Simulation summary

1. Ti5NbC2N4 (P3m1), neutral Ti vacancy (site 3 of 5), 48-atom cell: r²SCAN N(E) within ~0.4 eV of E_F 0.317 states/eV per atom
2. IrCoGa2 (P4/mmm), Rh substituting for Co, 1 in 8: GGA-PBEsol N(E) within ~0.4 eV of E_F 0.421 states/eV per atom, spin polarization ratio near the Fermi energy 5.79 %, maximum local spin moment 0.374 μ_B
3. Zr4AuSnC2 (P-6m2), platinum atom occupying a gold lattice site (PtAu), substituted fraction x = 1/4: r²SCAN N(E) within ~0.4 eV of E_F 0.496 states/eV per atom
4. NbPd12Sn3 (P4/mmm), As substituting for Sn (site 2 of 2), 1 in 6: HSE N(E) within ~0.4 eV of E_F 0.290 states/eV per atom
5. Ru2Pt5AgAl7 (Cm), neutral platinum monovacancy (VPt) (site 5 of 5), periodic cell with 45 atoms: AM05 N(E) within ~0.4 eV of E_F 0.479 states/eV per atom
6. ZrVRh6 (P4/mmm), Mo substituting for V, 1 in 4: GGA-PBEsol N(E) within ~0.4 eV of E_F 0.726 states/eV per atom
7. La4B2N5 (C2/m), neutral nitrogen self-interstitial (N_i), periodic cell with 33 atoms: optB88-vdW N(E) within ~0.4 eV of E_F 0.119 states/eV per atom
8. A15 Ti3Ir (Pm-3n): optB86b-vdW N(E) within ~0.4 eV of E_F 1.360 states/eV per atom